- K7Au5O2 in Immm, #71: r2SCAN meta-GGA computed spin-orbit-corrected direct band-gap energy 0.84 eV
- TaNbFe in I4mm, #107: r2SCAN meta-GGA V_zz at the Ta nucleus 3.83 ×10²¹ V/m², asymmetry parameter of the electric field gradient at Ta 0.00, magnitude of the Ta quadrupole coupling constant 294 MHz, highest nuclear quadrupole resonance frequency of tantalum 63.0 MHz, V_zz at the Nb nucleus 0.79 ×10²¹ V/m², asymmetry parameter of the electric field gradient at Nb 0.00